| formula | symmetry | system | method | energy of substitution [eV] |
|---|---|---|---|---|
| Ca3PbF8 | #123 | substitutional gold on the lead site (Au_Pb), 1/4 substitution | DFT-PBE | 5.60 |